DFT results

formula; symmetry; case; theory; remark; largest shift of a host atom [Å]
Cr2 N1 Pt1 W1; P4/mmm, No. 123; neutral Pt-site vacancy, 40-atom cell; DFT (PBEsol); doubtful: a reported test of magnetic order or of stability may not show what is said of it; 0.666
Cr1 N4 Ti3; Pmmm, No. 47; neutral H in an interstitial position, 32-atom cell; DFT (PBEsol); -; 0.253
ordered Y3Ta0.5Nb0.5O7; C2/m, No. 12; neutral Nb interstitial, 44-atom cell; HSE06 hybrid DFT; -; 0.402
Cu1 Hf1 Mo1 Ti1; P4mm, No. 99; neutral Hf-site vacancy, 32-atom cell; r2SCAN meta-GGA; -; 0.066
Ag1 Al1 Cd2 Se4; I-42m, No. 121; neutral Kr in an interstitial position, 32-atom cell; r2SCAN meta-GGA; -; 1.911
trigonal lutetium(III) hydride; -; neutral O in an interstitial position, 24-atom cell; DFT (PBEsol); -; 1.442
Ti2Mo6CN3; C2; neutral O interstitial, 36-atom cell; r2SCAN meta-GGA; -; 0.126
Co4 Nb1 Rh1; F-43m, No. 216; neutral N in an interstitial position, 24-atom cell; r2SCAN meta-GGA; -; 0.379